First-principles data

FeAuF₆ (R3̄) | PBEsol | volume: 14.7 Å³ per atom
Tl₂Ga₂Se₃Te (R3m), +2.4% (0001) biaxial strain | r2SCAN+D3(BJ) | volume: 29.9 Å³ per atom
Cu₂HgGeSe₂Te₂ (Fmm2) | r2SCAN | lowest optical phonon at the zone centre (negative if imaginary): 28.37 cm⁻¹
CsLiCdTe₂ (I4̄m2) | TM | mean electron mass: 0.19 electron masses
HfVI₆ (C2/m), +1.5% (0001) biaxial strain | HSEsol | calculated band gap: 2.36 eV
Cd4Zn2SSe5 (P3m1) | HSE06 | calculated smallest direct gap: 1.680 eV
InAl2As3 (Pmn21) | MGGAC | mean electron mass: 0.34 electron masses
SrCaRuH₆ (F4̄3m) | PET-MAD-S 1.6+D3(BJ) (machine-learned potential) | shear modulus (Hill average): 40.68 GPa | Young's modulus (Hill average): 98.93 GPa | highest zone-centre vibration of the computed cell: 1807 cm⁻¹ | energy of mixing from Sr2RuH6 and Ca2RuH6 in the Fm-3m structure: 13.00 meV/atom | Poisson's ratio (Hill average): 0.216 | longitudinal speed of sound in a polycrystal: 5.340 km/s